Formula & Space group & System & Functional & Remark & Result \\
\hline
BiInZnNi & P3m1 & +1.5% biaxial strain in the (0001) plane & DFT (LDA) & doubtful & ΔE vs. the undeformed cell 4.029 meV/atom \\
Si3GeSn2 & Imm2 & -1% biaxial strain in the (001) plane & DFT (LDA) & - & ΔE vs. the undeformed cell 1.915 meV/atom; average in-plane stress (σxx + σyy)/2 (tensile > 0) -1.303 GPa \\
SrKCO3F & P-6m2 & +1.5% uniaxial strain along [0001] & DFT (r2SCAN) & - & ΔE vs. the undeformed cell 1.095 meV/atom; stress along the uniaxial loading direction (positive for tension) 1.422 GPa \\
fluorite-type CoSi2 & - & +2% biaxial strain in the (001) plane, other dimensions held & GFN1-xTB (tight binding) & - & ΔE vs. the undeformed cell 11.87 meV/atom; average in-plane stress (σxx + σyy)/2 (tensile > 0) 6.475 GPa \\
Nb4N5 & I4/m & -4.5% biaxial strain in the (100) plane, other dimensions held & PET-MAD-S 1.6 (machine-learned potential) & - & ΔE vs. the undeformed cell 107.7 meV/atom; average in-plane stress (σxx + σyy)/2 (tensile > 0) -39.26 GPa \\
PbSnSTe & Pmm2 & -1.5% biaxial strain in the (001) plane & DFT (r2SCAN) & - & ΔE vs. the undeformed cell 3.683 meV/atom; average in-plane stress (σxx + σyy)/2 (tensile > 0) -1.270 GPa \\
Mo3WS8 & Cm & +1.5% uniaxial strain along [001] & GFN1-xTB (tight binding) & doubtful: it relaxed to a cell whose proportions differ from the given one's by over 8% & ΔE vs. the undeformed cell 1.792 meV/atom; stress along the uniaxial loading direction (positive for tension) 2.163 GPa \\
alpha-ZnSO4 & - & +1.6% uniaxial strain along [010] & DFT-PBEsol & - & ΔE vs. the undeformed cell 0.559 meV/atom; stress along the uniaxial loading direction (positive for tension) 1.348 GPa \\
RuZrSi & P-62m & -3% biaxial strain in the (0001) plane, other dimensions held & PET-OMAD-S (machine-learned potential) & - & ΔE vs. the undeformed cell 39.46 meV/atom; average in-plane stress (σxx + σyy)/2 (tensile > 0) -14.50 GPa \\
NiFe & R-3m & +0.5% biaxial strain in the (0001) plane & EAM (force field) & - & ΔE vs. the undeformed cell 0.577 meV/atom; average in-plane stress (σxx + σyy)/2 (tensile > 0) 1.620 GPa \\
MgSnN2 & P3m1 & -1% biaxial strain in the (0001) plane & WC & - & ΔE vs. the undeformed cell 2.266 meV/atom; average in-plane stress (σxx + σyy)/2 (tensile > 0) -2.569 GPa \\
HgZnSSe & R3m & +3% biaxial strain in the (0001) plane & DFT (LDA) & - & ΔE vs. the undeformed cell 12.48 meV/atom; average in-plane stress (σxx + σyy)/2 (tensile > 0) 2.823 GPa \\